RbTlAu2I4 (I422)
functional: r2SCAN+rVV10
volume: 38 Å³ per atom

Zn3AsI3 (Pm)
functional: HSE06
calculated band gap: 2.4 eV